First-principles data

## CdCoC$_2$O$_6$ in R$\bar{3}$, #148, substitutional nitrogen on the oxygen site, 1 out of 24
HSE06 hybrid DFT results
remark: doubtful
calculated largest energy gap near the Fermi level: 2.712 eV

## Mg$_3$NbFe$_8$ in Cm, #8, substitutional copper on the iron site (site 3 of 4), 1 out of 24
r2SCAN+rVV10 results
D(E) averaged from about 0.4 eV below to about 0.4 eV above E$_F$: 0.678 states/eV per atom
DOS spin polarization near E$_F$: -35.09 %
total spin magnetic moment of the cell: 50.82 μ_B
largest atomic spin magnetic moment: 2.714 μ_B

## LaPdAuIn in R3m, #160, substitutional cadmium on the gold site, 1 out of 8
DFT (PBEsol) results
substitution energy E$_{sub}$: 0.7 eV

## AuAg$_5$Zn$_6$ in Cmmm, #65
DFT-LDA results
D(E) averaged from about 0.4 eV below to about 0.4 eV above E$_F$: 0.238 states/eV per atom

## Hf$_2$Co$_{12}$P$_7$ in P$\bar{6}$, #174, neutral cobalt vacancy (site 1 of 4), 42-site supercell, all Δμ = 0 relative to the elemental phases
DFT (PBEsol) results
defect formation energy: 1.3 eV

## Pt$_3$Zn$_2$, thin (0001)-oriented layer, around 11 Å thick, {111} surface in the parent cubic setting
r2SCAN meta-GGA results
D(E) averaged from about 0.2 eV below to about 0.2 eV above E$_F$: 0.471 states/eV per atom

## SrIn$_5$ in P6/mmm, #191, (10$\bar{1}$0) slab, 13.4 Å thick film
HSEsol results
work function φ: 4.1 eV

## Nb$_2$Rh in I4/mcm, #140, (100) slab, 9.3 Å thick film
HSE06 hybrid DFT results
remark: doubtful: it includes the strain energy of another functional's geometry
surface energy: 2.6 J/m²